Calculated properties

| formula | symmetry | theory | crystal density [g/cm3] | decomposition energy (negative if stable) [meV atom⁻¹] | E_coh [eV per atom] | experiment |
|---|---|---|---|---|---|---|
| WO3 | R3c | r2SCAN+rVV10 | 7.47 | 11 | 6.56 | WO3 (P21/c): density = 7.16 g/cm³, cohesive energy = 2439.8 kJ/mol (atomisation enthalpy at 298 K) |